{"compound": "bare Mo(110)", "system": "surface Mo atom (bonded to 10 Mo, and to 2 O of the adsorbate; 0.1 Å above the adsorbate-free surface's top heavy atom; one of 2 alike) beside reacted RuO4 (split into ORu (on Mo) and 3 × O (on Mo)), coverage 0.89 per nm²", "method": "r2SCAN on r2SCAN+rVV10 geometries", "remark": "other products may be lower", "Bader charge of Mo (ground state) [e]": 0.57, "Bader charge of Mo (with the core hole, counting its charge) [e]": 0.14}